Computed values

At the r2SCAN meta-GGA level, ScCuSrSe2S (Cmcm, no. 63) shows an electron effective mass m* of 0.68 m_e.
According to r2SCAN+rVV10, ordered Y2Te0.5Se2.5 (C2/m, no. 12) has an electron effective mass m* of 0.37 m_e.
According to r2SCAN meta-GGA, the magnesium scandium aluminum oxide MgScAlO4 (Imma, no. 74) has an electron effective mass m* of 1.10 m_e.
According to r2SCAN+U, the magnesium manganese fluoride MgMnF5 (P-1, no. 2) has an electron effective mass m* of 3.40 m_e.
At the r2SCAN meta-GGA level, Cs2H3PO8Se (P2_1/c, no. 14) shows an electron effective mass m* of 0.71 m_e.
At the r2SCAN meta-GGA level, the lithium rhodium plutonium sulfide Li3Rh2PuS6 (C2/m, no. 12) shows an electron effective mass m* of 1.50 m_e.
At the r2SCAN+U+rVV10 level, RbSrMnCl5 (C2/c) shows an electron effective mass m* of 0.46 m_e.
At the r2SCAN meta-GGA level, the lanthanum indium oxide LaInO3 (P2_1/m, no. 11) shows an electron effective mass m* of 0.49 m_e.
At the r2SCAN+rVV10 level, GaCuI3Br (P1, no. 1) shows an electron effective mass m* of 0.88 m_e.
According to r2SCAN meta-GGA, YbPS4 (I4_1/acd, no. 142) has an electron effective mass m* of 18.00 m_e.
According to r2SCAN+rVV10, Mn(C3H6O)2(SCN)2 (P-1) has an electron effective mass m* of 5.40 m_e.
At the r2SCAN+rVV10 level, the potassium neodymium telluride KNd3Te8 (P2_1/c, no. 14) shows an electron effective mass m* of 0.48 m_e.